InGaZnO₄ (amorphous, low density, 5.24 g/cm³), O atom (bonded to 2 In and 1 Zn; to 2 In and 2 Zn without the defect; 3.72 Å from the defect) at an O vacancy holding two H (charge 0; as two H on metals; the missing O was bonded to 2 In and 2 Zn; nearest metals Zn at 2.1 Å, In at 2.2 Å, Zn at 2.6 Å, In at 3.2 Å and Ga at 3.4 Å) by DFT (r2SCAN) (remark: not checked against measurements; a learned potential made the glass; includes a lasting rearrangement of the glass; with the core hole its sign may differ) => initial-state oxygen 1s core-electron binding energy minus its mean value in the film without defects -0.04 eV, initial-state chemical shift of the O 1s XPS binding energy from the same atom's defect-free value -0.53 eV